AgInSn (space group Amm2, No. 38), (010) face, 8.7 Å thick
functional: r²SCAN
remark: doubtful: it includes the strain energy of another functional's geometry
E_surf: 0.53 J/m²

AuCdSn₂ (space group P3̄m1, No. 164), (101̄0) face, 7.8 Å thick
functional: GGA-PBEsol
E_surf: 0.59 J/m²

AuIn4 (space group C2/m), (100) surface, 12.1 Å film
functional: AM05
remark: doubtful: it includes the strain energy of another functional's geometry
E_surf: 0.52 J/m²

ordered MoAs₀.₅P₀.₅ (space group Pmn2₁, No. 31), (100) face, 4.9 Å thick
functional: SevenNet-0 (machine-learned potential)
E_surf: 1.31 J/m²

Mg₂Sb₃ (space group P3̄m1, No. 164), (112̄0) face, 9.6 Å thick
functional: PET-MAD-S 1.6 (machine-learned potential)
E_surf: 0.35 J/m²

C₃Si₂Ta (space group P3m1, No. 156), (112̄0) face, 9.5 Å thick
functional: PET-OMat-S (machine-learned potential)
E_surf: 2.05 J/m²

AlAsInSb (space group P3m1, No. 156), (112̄0) face, 6.5 Å thick
functional: MACE-MPA-0 (machine-learned potential)
E_surf: 0.42 J/m²

rock-salt OZn (space group Fm3̄m, No. 225), (001) face, 19.2 Å thick
functional: GGA-PBEsol
E_surf: 0.75 J/m²

wurtzite MgTe (space group P6₃mc, No. 186), (101̄0) face, 4.0 Å thick
functional: WC
remark: doubtful: it includes the strain energy of another functional's geometry
E_surf: 0.29 J/m²

B20 NiSi, (001) face, 4.5 Å thick
functional: r²SCAN
E_surf: 1.03 J/m²

VTaC2 (space group R-3m), (10-10) surface, 3.6 Å film
functional: PET-OMat-S (machine-learned potential)
E_surf: 2.56 J/m²

PbSO3 (space group Pnma), (001) surface, 6.8 Å film
functional: GGA-PBEsol
E_surf: 0.22 J/m²

B33 NiZr, (001) face, 8.1 Å thick
functional: EAM (force field)
E_surf: 2.03 J/m²

RhRu₂ (space group C2/m, No. 12), (001) face, 12.3 Å thick
functional: SevenNet-0 (machine-learned potential)
E_surf: 2.28 J/m²

HfTiC2 (space group P4/mmm), (110) surface, 4.5 Å film
functional: rev-vdW-DF2
remark: doubtful: it includes the strain energy of another functional's geometry
E_surf: 2.05 J/m²

FeSi-type OsSi (space group P2₁3, No. 198), (001) face, 7.1 Å thick
functional: GGA-PBEsol
E_surf: 2.85 J/m²